We ran HSE06 on tetragonal LaRuCoSi<sub>2</sub> (lanthanum ruthenium cobalt silicide) in #119 (remark: doubtful: it includes the strain energy of another functional's geometry) and found that its formation energy is -0.8 eV/atom.